the reaction Co(EtCp)2* → Co(EtCp)* + (EtCp)* on Si-terminated CoSi2(111) precovered with 4.7 I per nm² (1.49 nm² cell) was studied in rev-vdW-DF2 (remark: DFT didn't follow the whole path), where its cobalt-carbon distance in the activated complex (bond being broken) equals 2.98 Å, its imaginary frequency of the transition state (magnitude, rigid slab) equals 59 cm-1, its total net Bader charge of the adsorbed species in the TS geometry equals -0.32 e and its zero-point energy correction to the forward activation energy equals -0.15 eV.